Calculations on a Hf atom (bonded to 4 I, and to 2 O of the surface) of intact adsorbed HfI4 on bare monoclinic HfO2(-111) (coverage 0.76 per nm²) with HSE06 ΔSCF on r2SCAN+rVV10 geometries (remark: its lab check passed, but had no case like this; its calibration, in a metal, may not carry over; less sure for a transition metal in a compound) yield a core-level Hf 4f7/2 binding energy (from the vacuum level of the adsorbate-free surface, calibrated to one measured line) of 21.91 eV.